{"compound": "Cs4SiTe4", "space_group": "P-43n, cubic", "method": "DFT-r2SCAN", "bulk modulus B [GPa]": 13}
{"compound": "Ca4Ni3CoSi8O24", "space_group": "P2, monoclinic", "method": "r2SCAN+U", "bulk modulus B [GPa]": 124}
{"compound": "uranium osmium boride UOs3B", "space_group": "Pm-3m, cubic", "method": "DFT-PBEsol", "bulk modulus B [GPa]": 292}
{"compound": "ordered MgTe0.8S0.2", "space_group": "I-4m2, tetragonal", "method": "r2SCAN+rVV10", "bulk modulus B [GPa]": 42}
{"compound": "NaAl(CO3)2", "space_group": "R-3", "method": "DFT-r2SCAN", "bulk modulus B [GPa]": 81}
{"compound": "KAuTe", "space_group": "Pmma", "method": "r2SCAN+rVV10", "bulk modulus B [GPa]": 21}
{"compound": "yttrium aluminum boride YAlB4", "space_group": "Cmmm, orthorhombic", "method": "DFT-r2SCAN", "bulk modulus B [GPa]": 181}
{"compound": "NbSi4N7", "space_group": "F-43m, cubic", "method": "DFT-r2SCAN", "bulk modulus B [GPa]": 235}
{"compound": "silver mercury aluminum selenide AgHg2AlSe4", "space_group": "I-42m, tetragonal", "method": "r2SCAN+rVV10", "bulk modulus B [GPa]": 56}
{"compound": "CuCo2O4", "space_group": "P21/c", "method": "r2SCAN+U", "bulk modulus B [GPa]": 192}
{"compound": "CuMg2GaS4", "space_group": "I-42m", "method": "DFT-r2SCAN", "bulk modulus B [GPa]": 70}
{"compound": "zirconium niobium carbide ZrNbC2", "space_group": "R-3m, rhombohedral", "method": "DFT-r2SCAN", "bulk modulus B [GPa]": 271}